Relaxed structures from a DFT study of a Si vacancy near the interface of Si3N4 on Si(111)

They can include metastable forms and reference structures, such as a clean host or a free molecule. Learned potentials proposed many of the starting structures, and made any amorphous part.

A periodic cell (H25N83Si171, charge +4), relaxed in r2SCAN:
279
Lattice="11.5491 0 0 0 13.3358 0 -0.9832 0.6514 26.3475" pbc="T T T"
Si 7.438 6.482 0.41
Si 11.141 6.672 0.425
Si 1.614 3.399 0.454
Si 3.608 6.928 0.52
Si 5.259 3.611 0.64
Si 1.792 10.166 0.63
Si 11.206 0.319 0.708
Si 5.694 10.217 0.699
Si 3.476 0.193 0.754
Si 9.323 10.247 0.905
Si 9.335 3.382 0.988
Si 7.487 0.19 1.141
Si 1.663 5.699 1.18
Si 11.329 9.002 1.234
Si 7.496 8.861 1.39
Si 5.472 5.772 1.513
Si 3.721 9.114 1.466
Si 1.585 12.407 1.513
Si 3.507 2.4 1.572
Si 7.267 2.486 1.632
Si 9.355 5.671 1.603
Si 5.47 12.425 1.557
Si 11.366 2.428 1.718
Si 9.446 12.428 1.798
Si 1.679 5.726 3.663
Si 11.335 9.051 3.694
Si 7.453 9.018 3.779
Si 3.64 9.11 3.827
Si 3.563 2.424 3.912
Si 9.357 5.747 3.939
Si 5.517 5.783 3.877
Si 1.633 12.433 3.877
Si 5.482 12.453 3.894
Si 11.31 2.416 4.024
Si 7.382 2.459 3.962
Si 9.425 12.428 4.076
Si 1.707 7.95 4.537
Si 3.582 4.662 4.648
Si 9.418 7.999 4.607
Si 7.431 11.288 4.611
Si 5.493 1.328 4.748
Si 7.426 4.666 4.741
Si 11.342 4.668 4.675
Si 5.538 8 4.674
Si 11.342 11.246 4.692
Si 3.585 11.342 4.673
Si 1.692 1.299 4.774
Si 9.342 1.344 4.764
Si 1.708 7.972 6.924
Si 3.598 4.647 7.04
Si -0.235 4.652 7.046
Si 5.521 8.018 7.021
Si 9.387 8.006 6.96
Si -0.228 11.333 7.03
Si 7.415 11.336 6.981
Si 3.598 11.392 7.034
Si 1.691 1.333 7.126
Si 5.511 1.349 7.1
Si 9.344 1.335 7.111
Si 7.44 4.66 7.09
Si -0.228 6.892 7.728
Si 1.703 10.209 7.72
Si 9.363 10.234 7.712
Si 3.619 6.869 7.797
Si 7.453 6.905 7.763
Si 5.504 10.25 7.809
Si -0.252 0.239 7.868
Si 7.416 0.209 7.889
Si 1.684 3.562 7.912
Si 5.527 3.564 7.926
Si 9.374 3.551 7.887
Si 3.623 0.27 7.957
Si 1.712 10.271 10.035
Si 9.363 10.259 10.033
Si -0.247 6.916 10.064
Si 7.467 6.926 10.101
Si -0.244 0.286 10.241
Si 3.65 6.873 10.164
Si 5.497 10.276 10.165
Si 3.639 0.362 10.35
Si 9.364 3.523 10.266
Si 1.67 3.581 10.31
Si 5.572 3.573 10.332
Si 7.403 13.542 10.28
Si -0.229 9.163 10.708
Si 3.569 9.103 10.832
Si 7.455 9.147 10.822
Si 1.681 5.846 10.937
Si 9.376 5.8 10.858
Si 9.383 12.436 10.907
Si 1.715 12.481 10.888
Si 5.599 5.817 11.062
Si 5.475 12.438 11.147
Si 7.465 2.401 11.199
Si -0.263 2.505 11.178
Si 3.625 2.643 11.271
Si -0.304 9.121 12.985
Si 3.464 9.119 13.14
Si 7.426 9.111 13.127
Si 9.338 5.854 13.17
Si 1.449 6.053 13.244
Si 9.373 12.343 13.222
Si 1.677 12.475 13.2
Si 5.93 5.954 13.435
Si -0.283 2.57 13.613
Si 5.404 12.319 13.557
Si 7.466 2.26 13.657
Si 3.593 2.651 13.771
Si 9.374 8.077 13.896
Si -0.175 11.291 13.927
Si 5.413 8.184 14.018
Si 1.666 1.328 14.123
Si 1.548 8.16 14.133
Si 7.449 11.262 14.066
Si 3.388 11.173 14.204
Si -0.289 5.025 14.273
Si 9.561 1.069 14.361
Si 5.326 1.166 14.41
Si 7.679 4.602 14.369
N 3.507 3.455 15.381
H 7.653 11.022 15.523
N 9.684 8.252 15.598
N 5.435 8.783 15.615
N 0.167 11.24 15.649
N 1.933 1.15 15.814
H 7.104 2.012 15.786
N -0.558 5.875 15.846
N 1.026 8.455 15.813
N 3.001 10.47 15.819
N 9.856 13.563 15.885
N 8.111 4.782 16.034
H 9.344 9.12 16.003
N 4.809 1.031 16.129
H 6.21 8.468 16.196
Si 3.322 1.955 16.338
Si -0.436 7.63 16.341
Si 1.338 10.126 16.36
H 1.45 0.537 16.477
Si 4.308 9.598 16.635
H -0.289 3.162 16.726
Si 9.726 4.982 16.682
Si -0.584 12.379 16.71
N 7.181 2.162 16.791
N 10.267 3.347 16.818
Si 3.963 4.231 16.995
Si 7.077 3.865 17.199
N 5.564 4.502 17.238
Si 8.763 13.317 17.218
N 7.063 12.952 17.293
Si 5.974 1.069 17.415
H 3.255 7.606 17.436
H 1.967 5.411 17.502
H 8.205 7.803 17.534
H 3.513 12.411 17.598
N 3.664 8.486 17.741
N 5.215 10.564 17.697
N 9.664 11.861 17.67
N 3.237 2.788 17.803
N 2.93 5.42 17.829
N 0.614 13.03 17.814
N 0.995 10.385 18.045
N 10.836 8.136 18.052
Si 6.618 11.468 18.073
N 9.597 5.768 18.198
H 0.261 0.525 18.285
Si 9.611 2.675 18.257
N 9.378 1.004 18.442
Si 9.28 7.393 18.43
N 7.854 10.322 18.542
N 3.214 12.143 18.531
N 8.127 3.579 18.6
Si 1.553 11.915 18.756
N 5.128 1.398 19.015
H 10.055 5.315 18.982
H 0.134 3.489 19.115
Si 0.087 9.311 19.056
Si 4.449 11.138 19.201
Si 9.244 11.18 19.153
N 6.13 8.094 19.348
Si 4.439 8.351 19.256
Si 3.748 2.523 19.393
N -0.624 2.876 19.384
N 5.887 12.041 19.51
H 7.328 1.034 19.554
Si 3.069 5.519 19.572
Si 7.345 9.223 19.692
H 1.67 1.582 19.905
Si 8.689 0.633 19.956
N 3.691 7.059 20.026
N 8.472 7.741 20.005
N 10.346 10.125 20.015
Si 7.761 4.153 20.139
N 4.052 4.128 20.164
N 6.568 5.387 20.217
Si 5.566 13.559 20.191
N 4.12 9.768 20.252
N 8.595 12.296 20.326
N 1.517 6.047 20.431
Si 6.81 6.979 20.443
N 1.184 8.951 20.355
N 2.442 1.943 20.46
N 1.509 11.924 20.478
Si 2.213 7.617 20.767
H 9.068 7.836 20.836
N 9.255 4.489 20.904
Si 10.36 3.13 20.958
N 9.161 1.797 21.154
N 6.746 3.219 21.198
Si 5.469 4.384 21.16
N 7.204 9.902 21.228
N 4.365 12.913 21.29
Si 1.367 10.433 21.383
N 6.555 0.642 21.582
N 0.303 3.879 21.737
Si 7.744 11.517 21.726
Si 2.768 12.455 21.652
Si 0.653 5.536 21.814
Si 10.21 10.076 21.79
Si 7.591 1.956 21.958
Si 3.777 9.59 22.022
N 6.513 7.319 22.118
Si 2.072 1.923 22.176
N 2.763 8.172 22.324
N 2.745 10.869 22.358
Si 9.42 5.017 22.488
N 10.705 6.185 22.467
N 0.148 10.399 22.523
Si 6.605 8.935 22.55
N 9.124 11.14 22.619
Si 5.491 13.111 22.587
N 5.163 4.958 22.822
N 9.603 8.666 22.754
N 2.409 13.644 22.776
H 2.603 5.45 22.997
N 6.536 11.866 23.02
N 5.08 9.509 23.071
N 0.601 1.918 23.175
N 3.327 2.669 23.219
N 1.68 5.834 23.209
N 8.042 5.479 23.293
Si 6.438 6.075 23.347
N 9.954 3.631 23.417
Si 0.102 3.53 23.453
Si 10.492 7.442 23.61
N 7.79 1.928 23.661
Si 1.976 7.493 23.718
Si 8.906 9.886 23.798
Si 3.295 1.062 24.014
Si 4.37 3.843 23.962
N 4.96 13.896 24.026
N 0.436 8.164 24.115
N 7.287 9.495 24.094
Si 5.945 10.621 24.067
Si 0.201 9.902 24.17
Si 6.341 1.542 24.556
Si 9.111 2.676 24.568
Si 0.583 1.712 24.876
N 5.571 2.997 24.885
H 3.901 7.953 24.923
N 10.184 10.133 24.917
H 2.049 11.15 24.947
Si 8.35 5.686 24.964
N 0.637 3.492 25.146
N 6.721 6.423 25.13
N 9.685 6.847 25.105
N 2.956 7.642 25.137
H 6.264 3.68 25.19
H 4.945 12.244 25.195
N 10.345 1.477 25.35
N 3.835 4.699 25.346
H 3.314 5.564 25.266
N 1.152 10.796 25.26
H 10.152 11.088 25.26
N 2.156 1 25.38
N 5.059 11.242 25.372
N 8.529 4.034 25.602
H 7.662 13.352 25.59
H 8.146 11.29 25.82
N 7.073 0.794 25.863

A periodic cell (H25N83Si171, charge -1, net moment 1 μB), relaxed in r2SCAN:
279
Lattice="11.5491 0 0 0 13.3358 0 -0.9832 0.6514 26.3475" pbc="T T T"
Si 7.425 6.507 0.442
Si 1.611 3.4 0.488
Si 11.135 6.685 0.457
Si 3.609 6.934 0.548
Si 11.23 0.325 0.741
Si 5.271 3.606 0.695
Si 1.783 10.188 0.658
Si 5.684 10.215 0.713
Si 3.494 0.2 0.781
Si 9.321 10.253 0.927
Si 9.341 3.393 1.006
Si 7.494 0.2 1.153
Si 1.639 5.703 1.181
Si 11.313 9.008 1.269
Si 7.473 8.868 1.39
Si 5.435 5.772 1.519
Si 3.682 9.114 1.463
Si 1.578 12.408 1.506
Si 3.481 2.4 1.581
Si 7.254 2.493 1.62
Si 9.317 5.673 1.598
Si 5.469 12.42 1.551
Si 11.327 2.429 1.729
Si 9.436 12.437 1.812
Si 1.669 5.732 3.679
Si 11.325 9.057 3.726
Si 7.447 9.022 3.797
Si 3.634 9.111 3.837
Si 3.555 2.432 3.929
Si 9.35 5.75 3.947
Si 5.508 5.787 3.893
Si 1.634 12.443 3.884
Si 5.485 12.456 3.9
Si 11.31 2.425 4.044
Si 7.378 2.462 3.963
Si 9.426 12.434 4.093
Si 1.692 7.951 4.547
Si 9.397 7.994 4.626
Si 7.42 11.293 4.614
Si 5.477 1.332 4.742
Si 3.563 4.662 4.655
Si 7.408 4.667 4.745
Si 11.32 4.672 4.686
Si 5.52 7.999 4.684
Si 3.573 11.339 4.665
Si 11.333 11.256 4.702
Si 1.674 1.304 4.782
Si 9.329 1.351 4.766
Si 1.695 7.971 6.942
Si 5.509 8.017 7.039
Si 9.38 8.002 6.987
Si -0.231 11.336 7.041
Si 7.411 11.34 6.989
Si 3.592 11.392 7.033
Si 1.684 1.347 7.137
Si 9.337 1.345 7.117
Si 5.503 1.357 7.101
Si -0.244 4.666 7.064
Si 3.584 4.659 7.051
Si 7.428 4.671 7.101
Si 1.694 10.21 7.731
Si 9.352 10.238 7.722
Si -0.238 6.895 7.778
Si 3.599 6.871 7.823
Si 7.437 6.912 7.8
Si 5.494 10.252 7.814
Si -0.262 0.244 7.869
Si 7.403 0.217 7.891
Si 1.668 3.575 7.931
Si 5.509 3.569 7.933
Si 9.358 3.559 7.901
Si 3.609 0.269 7.952
Si 1.696 10.258 10.049
Si 9.351 10.262 10.044
Si -0.23 6.9 10.123
Si 7.418 6.917 10.143
Si -0.253 0.296 10.242
Si 3.609 6.845 10.191
Si 5.484 10.273 10.172
Si 3.625 0.369 10.343
Si 9.352 3.544 10.283
Si 1.666 3.629 10.332
Si 5.542 3.601 10.342
Si 7.396 13.559 10.287
Si -0.256 9.16 10.725
Si 3.558 9.089 10.836
Si 7.444 9.151 10.841
Si 9.352 5.818 10.883
Si 9.372 12.443 10.9
Si 1.705 12.478 10.884
Si 5.559 5.827 11.127
Si 1.657 5.864 11.094
Si 5.459 12.447 11.136
Si 7.439 2.419 11.201
Si -0.264 2.514 11.175
Si 3.604 2.641 11.274
Si -0.275 9.12 13.01
Si 3.452 9.078 13.145
Si 9.354 5.836 13.201
Si 7.392 9.134 13.155
Si 9.383 12.387 13.223
Si 1.674 12.499 13.202
Si 1.923 5.775 13.46
Si 5.548 5.772 13.533
Si -0.285 2.618 13.614
Si 5.386 12.362 13.552
Si 7.465 2.325 13.674
Si 3.586 2.779 13.783
Si 9.357 8.084 13.87
Si -0.191 11.29 13.89
Si 1.517 8.031 14.049
Si 5.422 8.116 13.966
Si 7.444 11.298 14.027
Si 1.676 1.381 14.092
Si -0.193 5.104 14.167
Si 3.38 11.154 14.165
Si 9.55 1.101 14.317
Si 7.603 4.679 14.322
Si 5.296 1.232 14.388
N 3.497 3.451 15.452
H 7.632 11.082 15.495
N 9.674 8.247 15.593
N 5.408 8.751 15.583
N 0.157 11.229 15.633
N 1.92 1.163 15.797
H 7.136 2.003 15.787
N -0.548 5.881 15.811
N 1.033 8.429 15.787
N 3 10.472 15.811
N 9.857 13.576 15.87
N 8.076 4.799 16.024
H 9.381 9.144 15.972
N 4.8 1.033 16.14
H 6.189 8.439 16.157
Si -0.429 7.618 16.298
Si 1.332 10.097 16.313
H 1.452 0.504 16.417
Si 3.306 1.947 16.354
H -0.327 3.139 16.623
Si 9.713 4.996 16.602
Si 4.309 9.583 16.595
Si -0.589 12.379 16.672
N 7.192 2.158 16.795
N 10.252 3.365 16.812
Si 3.958 4.205 17.018
Si 7.08 3.871 17.19
Si 8.771 13.338 17.201
N 5.554 4.461 17.317
N 7.071 12.961 17.307
Si 5.973 1.076 17.4
H 3.252 7.614 17.424
H 1.98 5.446 17.5
H 8.176 7.804 17.528
H 3.511 12.39 17.577
N 3.67 8.487 17.736
N 5.224 10.551 17.679
N 9.665 11.875 17.662
N 3.209 2.761 17.842
N 0.613 13.008 17.796
N 2.929 5.4 17.86
N 10.833 8.131 18.045
N 1.003 10.367 18.025
N 9.588 5.767 18.148
Si 6.621 11.467 18.055
H 0.297 0.526 18.247
Si 9.618 2.696 18.246
N 9.392 1.018 18.437
Si 9.277 7.39 18.389
N 7.859 10.325 18.537
N 3.218 12.133 18.516
N 8.132 3.58 18.606
Si 1.553 11.897 18.729
H 10.213 5.379 18.846
N 5.139 1.397 19.027
Si 0.087 9.306 19.033
H 0.139 3.506 19.106
Si 9.25 11.188 19.137
Si 4.439 8.344 19.245
Si 4.452 11.123 19.172
Si 3.755 2.512 19.408
N -0.617 2.894 19.386
N 6.131 8.09 19.353
N 5.885 12.029 19.502
H 7.338 1.045 19.556
Si 3.073 5.511 19.585
Si 7.353 9.219 19.68
Si 8.7 0.643 19.942
H 1.635 1.691 19.913
N 3.689 7.058 20.031
N 8.475 7.737 19.988
N 10.351 10.132 20.008
Si 7.77 4.155 20.138
N 4.055 4.123 20.191
N 6.574 5.387 20.233
N 4.123 9.763 20.242
Si 5.576 13.55 20.185
N 8.601 12.302 20.315
N 1.516 6.047 20.447
Si 6.821 6.979 20.446
N 1.181 8.949 20.35
N 2.443 1.931 20.484
N 1.517 11.92 20.461
Si 2.211 7.618 20.769
H 9.082 7.831 20.81
N 9.256 4.495 20.919
Si 10.365 3.144 20.958
N 9.175 1.798 21.151
N 6.758 3.218 21.211
Si 5.478 4.383 21.176
N 7.21 9.902 21.217
N 4.372 12.923 21.289
Si 1.368 10.434 21.372
N 6.57 0.634 21.579
Si 2.773 12.459 21.641
Si 7.746 11.52 21.712
N 0.306 3.881 21.751
Si 0.656 5.538 21.834
Si 10.216 10.077 21.781
Si 7.607 1.95 21.962
Si 3.78 9.589 22.011
N 6.523 7.321 22.121
Si 2.081 1.913 22.197
N 2.765 8.176 22.323
N 2.75 10.87 22.344
Si 9.421 5.015 22.506
N 10.708 6.184 22.487
Si 6.61 8.939 22.542
N 0.153 10.404 22.517
N 9.125 11.142 22.604
Si 5.498 13.114 22.585
N 9.609 8.67 22.748
N 5.169 4.964 22.834
N 2.421 13.632 22.786
H 2.611 5.456 23.013
N 6.537 11.861 23.011
N 5.084 9.513 23.057
N 0.612 1.914 23.189
N 3.342 2.66 23.229
N 1.689 5.843 23.218
N 8.048 5.486 23.309
N 9.956 3.623 23.422
Si 6.445 6.082 23.367
Si 0.104 3.522 23.471
Si 10.492 7.447 23.627
N 7.816 1.905 23.661
Si 1.985 7.501 23.732
Si 8.909 9.891 23.789
Si 3.303 1.053 24.033
Si 4.384 3.836 23.981
N 4.971 13.891 24.025
N 0.442 8.174 24.106
N 7.291 9.5 24.081
Si 5.944 10.621 24.067
Si 0.204 9.913 24.175
Si 6.363 1.529 24.558
Si 9.124 2.673 24.59
Si 0.595 1.716 24.9
N 5.602 2.986 24.859
H 3.921 7.886 24.941
N 10.182 10.129 24.901
Si 8.348 5.693 24.99
H 2.046 11.145 24.973
N 6.721 6.437 25.137
N 9.684 6.861 25.114
N 2.957 7.64 25.144
N 0.642 3.494 25.155
H 6.281 3.665 25.202
H 4.956 12.239 25.202
H 3.3 5.515 25.303
N 1.137 10.811 25.266
H 10.143 11.055 25.31
N 2.169 0.998 25.39
N 10.356 1.476 25.358
N 3.858 4.673 25.373
N 5.055 11.235 25.368
N 8.528 4.034 25.602
H 7.687 13.349 25.613
H 8.156 11.293 25.834
N 7.082 0.784 25.868

A periodic cell (H25N83Si171, charge -1, net moment 1 μB), relaxed in r2SCAN:
279
Lattice="11.5491 0 0 0 13.3358 0 -0.9832 0.6514 26.3475" pbc="T T T"
Si 1.603 3.404 0.499
Si 7.417 6.518 0.451
Si 11.131 6.697 0.468
Si 3.604 6.941 0.564
Si 5.266 3.614 0.712
Si 1.778 10.196 0.665
Si 5.68 10.217 0.718
Si 3.489 0.202 0.795
Si 11.221 0.328 0.751
Si 9.315 10.257 0.933
Si 9.334 3.398 1.008
Si 7.49 0.202 1.161
Si 1.633 5.707 1.183
Si 11.308 9.014 1.276
Si 7.471 8.87 1.394
Si 5.432 5.78 1.527
Si 3.678 9.119 1.467
Si 1.571 12.41 1.512
Si 3.475 2.403 1.586
Si 7.25 2.495 1.621
Si 9.312 5.68 1.595
Si 5.466 12.419 1.556
Si 11.318 2.432 1.731
Si 9.431 12.438 1.819
Si 1.662 5.723 3.671
Si 11.315 9.047 3.728
Si 7.445 9.012 3.8
Si 3.629 9.097 3.835
Si 3.548 2.42 3.929
Si 9.345 5.742 3.938
Si 5.503 5.782 3.893
Si 1.625 12.427 3.886
Si 5.482 12.438 3.9
Si 11.3 2.415 4.042
Si 7.375 2.451 3.96
Si 9.419 12.422 4.1
Si 1.684 7.94 4.537
Si 3.559 4.654 4.635
Si 9.395 7.979 4.628
Si 3.57 11.317 4.648
Si 7.419 11.275 4.614
Si 5.476 1.314 4.72
Si 7.408 4.659 4.723
Si 11.314 4.662 4.664
Si 5.52 7.99 4.678
Si 11.327 11.241 4.702
Si 1.665 1.288 4.761
Si 9.324 1.338 4.76
Si 1.686 7.957 6.93
Si -0.253 4.647 7.035
Si 3.584 4.638 7.021
Si 5.513 8.001 7.03
Si 9.378 7.976 6.994
Si -0.239 11.311 7.042
Si 3.589 11.349 7.005
Si 7.413 11.314 6.991
Si 1.675 1.314 7.109
Si 5.506 1.325 7.071
Si 9.334 1.324 7.109
Si 7.432 4.655 7.069
Si 1.69 10.19 7.726
Si 9.352 10.206 7.729
Si -0.232 6.865 7.769
Si 3.596 6.853 7.778
Si 7.433 6.882 7.795
Si 5.495 10.23 7.811
Si -0.266 0.217 7.856
Si 3.607 0.22 7.878
Si 1.659 3.548 7.866
Si 5.519 3.543 7.865
Si 9.355 3.541 7.87
Si 7.404 13.526 7.875
Si 1.694 10.236 10.048
Si 3.619 6.826 10.135
Si -0.227 6.862 10.121
Si 7.42 6.877 10.143
Si 9.352 10.213 10.056
Si -0.254 0.259 10.23
Si 3.628 0.269 10.241
Si 9.344 3.522 10.248
Si 1.666 3.567 10.248
Si 5.492 10.238 10.175
Si 5.552 3.549 10.25
Si 7.398 13.524 10.269
Si -0.239 9.117 10.725
Si 3.557 9.062 10.824
Si 9.358 5.784 10.874
Si 7.439 9.104 10.854
Si 9.372 12.403 10.89
Si 1.705 12.453 10.894
Si 1.696 5.798 11.013
Si -0.274 2.49 11.118
Si 3.615 2.505 11.064
Si 5.54 5.767 11.057
Si 5.462 12.417 11.12
Si 7.442 2.392 11.16
Si -0.219 9.061 13.011
Si 3.465 9.118 13.137
Si 9.371 5.839 13.192
Si 7.356 9.062 13.174
Si 9.379 12.312 13.21
Si 1.702 12.577 13.226
Si 3.59 2.926 13.422
Si 2.046 5.695 13.38
Si 5.258 5.647 13.464
Si 5.362 12.439 13.544
Si 7.479 2.326 13.634
Si -0.326 2.599 13.551
N 3.62 4.775 13.599
Si 9.376 8.084 13.873
Si -0.147 11.279 13.884
Si 1.697 1.548 14.043
Si 5.351 8.042 13.982
Si 7.396 11.271 14.019
Si 1.607 7.994 14.088
Si -0.15 5.051 14.186
Si 3.383 11.192 14.178
Si 9.542 1.047 14.289
Si 5.282 1.383 14.349
Si 7.547 4.667 14.313
H 7.589 11.071 15.49
N 9.701 8.233 15.596
N 5.355 8.663 15.605
N 0.162 11.215 15.63
N 1.924 1.499 15.756
H 7.181 2.036 15.787
N -0.521 5.867 15.807
N 1.068 8.416 15.802
N 3.007 10.473 15.813
N 9.863 13.579 15.86
N 8.064 4.807 16.009
H 9.402 9.126 15.98
N 4.796 1.213 16.093
H 6.098 8.289 16.192
Si 3.355 2.225 16.314
Si -0.405 7.61 16.305
Si 1.344 10.101 16.32
H 1.463 0.841 16.388
H -0.336 3.144 16.608
Si 9.709 5.004 16.591
Si 4.302 9.571 16.609
Si -0.572 12.389 16.661
N 7.212 2.185 16.797
N 10.249 3.377 16.817
Si 7.104 3.885 17.211
Si 3.963 4.232 17.206
Si 8.775 13.353 17.195
N 7.059 12.987 17.279
Si 5.964 1.123 17.38
N 5.575 4.479 17.386
H 3.229 7.629 17.47
H 8.188 7.852 17.525
H 1.967 5.415 17.609
H 3.522 12.43 17.581
N 5.23 10.554 17.667
N 9.681 11.895 17.663
N 0.653 13.048 17.742
N 3.655 8.501 17.772
N 3.159 2.779 17.932
N 2.919 5.441 17.961
N 10.852 8.138 18.046
N 1.003 10.39 18.025
Si 6.622 11.484 18.038
N 9.576 5.791 18.125
H 0.311 0.545 18.217
Si 9.63 2.709 18.259
N 9.399 1.032 18.433
Si 9.282 7.416 18.384
N 7.861 10.343 18.529
N 3.227 12.145 18.511
N 8.149 3.6 18.621
Si 1.561 11.928 18.714
H 10.164 5.382 18.844
N 5.14 1.417 19.019
Si 0.095 9.325 19.037
H 0.144 3.527 19.121
Si 9.254 11.202 19.134
Si 4.459 11.134 19.166
Si 4.438 8.356 19.275
N -0.609 2.912 19.401
N 6.132 8.098 19.354
H 7.343 1.058 19.544
Si 3.742 2.508 19.472
N 5.889 12.045 19.485
Si 3.067 5.532 19.685
Si 7.352 9.235 19.674
Si 8.704 0.657 19.941
H 1.618 1.741 19.943
N 8.48 7.753 19.984
N 10.353 10.143 20.004
N 3.697 7.082 20.089
N 4.054 4.13 20.247
Si 7.777 4.169 20.156
N 6.578 5.398 20.248
N 4.131 9.786 20.25
Si 5.588 13.565 20.173
N 8.602 12.316 20.308
N 1.188 8.976 20.352
N 1.513 11.951 20.449
N 2.429 1.93 20.527
N 1.516 6.075 20.498
Si 6.825 6.993 20.455
Si 2.207 7.652 20.804
H 9.087 7.851 20.806
N 9.266 4.517 20.927
Si 10.371 3.161 20.978
N 9.178 1.812 21.149
N 6.769 3.23 21.226
Si 5.491 4.396 21.209
N 7.207 9.918 21.21
N 4.374 12.956 21.276
Si 1.368 10.468 21.37
N 6.58 0.642 21.569
Si 2.775 12.493 21.632
Si 7.744 11.536 21.709
N 0.317 3.896 21.775
Si 10.218 10.092 21.783
Si 0.657 5.555 21.882
Si 7.615 1.956 21.97
Si 3.777 9.618 22.021
N 6.527 7.337 22.126
Si 2.07 1.92 22.234
N 2.752 10.905 22.332
N 2.752 8.216 22.35
Si 9.42 5.029 22.521
N 10.706 6.198 22.51
Si 6.61 8.957 22.542
N 0.155 10.427 22.516
N 9.123 11.159 22.597
Si 5.498 13.133 22.58
N 9.611 8.688 22.75
N 2.427 13.639 22.803
N 5.174 4.979 22.854
N 6.532 11.875 23.003
H 2.61 5.474 23.067
N 5.084 9.53 23.059
N 0.597 1.909 23.203
N 3.335 2.671 23.252
N 8.048 5.502 23.319
N 1.689 5.87 23.257
N 9.947 3.62 23.416
Si 6.448 6.102 23.383
Si 0.094 3.517 23.488
Si 10.487 7.468 23.643
N 7.817 1.903 23.667
Si 1.982 7.53 23.759
Si 8.909 9.912 23.789
Si 4.384 3.846 24.001
N 4.975 13.903 24.022
Si 3.305 1.059 24.052
N 0.435 8.199 24.116
N 7.292 9.519 24.076
Si 5.944 10.639 24.069
Si 0.201 9.939 24.179
Si 6.364 1.534 24.566
Si 9.12 2.676 24.599
Si 0.586 1.714 24.917
N 5.607 2.994 24.864
N 10.178 10.155 24.898
Si 8.346 5.707 25.004
H 3.918 7.925 24.962
H 2.041 11.175 24.982
N 6.719 6.454 25.144
N 9.679 6.879 25.122
N 0.633 3.495 25.163
H 6.284 3.67 25.215
N 2.958 7.66 25.162
H 4.961 12.25 25.215
H 3.305 5.529 25.318
N 1.133 10.833 25.271
H 10.135 11.074 25.321
N 2.165 1 25.401
N 10.347 1.476 25.364
N 3.86 4.684 25.388
N 5.052 11.244 25.37
N 8.527 4.042 25.602
H 7.684 13.35 25.622
H 8.145 11.294 25.838
N 7.079 0.786 25.874
